{"compound": "Na4Y3TiS8", "space_group": "R-3m", "method": "HSE06 hybrid DFT", "computed energy band gap [eV]": 2.19}
{"compound": "Ba4Rh", "space_group": "Cmmm", "method": "r2SCAN+rVV10", "computed energy band gap [eV]": 0.00}
{"compound": "Ag2IrBr4F2", "space_group": "C2/m", "method": "HSE06 hybrid DFT", "computed energy band gap [eV]": 0.73}
{"compound": "Ba3Pt2ZrO9", "space_group": "P63/mmc", "method": "r2SCAN meta-GGA", "computed energy band gap [eV]": 2.38}
{"compound": "Li3PaBr2Cl6", "space_group": "C2/m", "method": "r2SCAN+rVV10", "computed energy band gap [eV]": 1.40}
{"compound": "SbP2", "space_group": "C2/m", "method": "HSE06 hybrid DFT", "computed energy band gap [eV]": 0.00}
{"compound": "Y3Ag4AsS8", "space_group": "R-3m", "method": "r2SCAN meta-GGA", "computed energy band gap [eV]": 0.81}
{"compound": "SrRhIn2Al2", "space_group": "Pmma", "method": "r2SCAN meta-GGA", "computed energy band gap [eV]": 0.00}
{"compound": "Ca2YMoO6", "space_group": "P21/c", "method": "HSE06 hybrid DFT", "computed energy band gap [eV]": 1.25}
{"compound": "Rb3K2AuBi2", "space_group": "R-3m", "method": "r2SCAN+rVV10", "computed energy band gap [eV]": 0.79}
{"compound": "PmMnOSe2", "space_group": "P4/nmm", "method": "HSE06 hybrid DFT", "remark": "4f levels left out", "computed energy band gap [eV]": 0.00}
{"compound": "LaTaPt2Sn2", "space_group": "Pmn21", "method": "HSE06 hybrid DFT", "computed energy band gap [eV]": 0.95}